Calculations on an H atom (of a hydroxyl; nearest O at 1.033 and 1.51 Å; its O has Ga at 1.86 Å (which has 4 O), Ga at 1.90 Å (4 O)) at interstitial H (charge +1; as a hydroxyl; nearest metals Ga at 2.3 Å, Ga at 2.3 Å, Zn at 2.5 Å, In at 2.9 Å and In at 3.0 Å) in low-density a-InGaZnO4 model with ρ = 5.53 g·cm⁻³ with HSE06 on r2SCAN geometries (remark: such values missed their lab check, which had only other elements; a learned potential made the glass; includes a lasting rearrangement of the glass) yield a quadrupole coupling C_Q of ²H of 0.125 MHz and a field-gradient asymmetry η of 0.28.